tetragonal Au1 Ga1 Zn2 (#123) was studied in r²SCAN+SOC, where its N(E) within ~0.2 eV of E$_{F}$ equals 0.245 states/eV per atom and its mean Fermi velocity ⟨v$_{F}$⟩ equals 10.40 10⁵ m/s.
orthorhombic Al3 Ca2 (100) (#43) (5.1 Å thick film) was studied in DFT (PBEsol), where its N(E) within ~0.2 eV of E$_{F}$ equals 0.579 states/eV per atom.
orthorhombic strontium nickelate (001) (#62) (8.0 Å thick film) was studied in r2SCAN meta-GGA, where its N(E) within ~0.2 eV of E$_{F}$ equals 0.447 states/eV per atom, its spin polarization around the Fermi energy equals -51.73 % and its largest on-site spin moment equals 0.631 μ_B.
A (001)-oriented film of Ga4 Ir2 Sc3 (approximately 14 Å thick, indexed in the unit cell of the ordered structure) was studied in DFT (PBEsol), where its N(E) within ~0.2 eV of E$_{F}$ equals 0.577 states/eV per atom.
Within HISS, the (100) surface of Co2Pt2Cu3 (C2/m) (10.2 Å film) is found to have a N(E) within ~0.2 eV of E$_{F}$ of 0.297 states/eV per atom, a spin polarization around the Fermi energy of -18.89 % and a largest on-site spin moment of 2.528 μ_B.
Within DFT (PBEsol), tetragonal Ru5 Ta4 Zn1 (#123) (remark: doubtful) is found to have a N(E) within ~0.2 eV of E$_{F}$ of 0.817 states/eV per atom.
The (10-10) surface of MgCuP (P-62m) (21.7 Å film) was studied in DFT (PBEsol) (remark: doubtful), where its N(E) within ~0.2 eV of E$_{F}$ equals 0.113 states/eV per atom.
Within HISS, Cu3Au-type PdCu$_{3}$ (311) (5.5 Å thick film) (remark: doubtful) is found to have a N(E) within ~0.2 eV of E$_{F}$ of 0.211 states/eV per atom.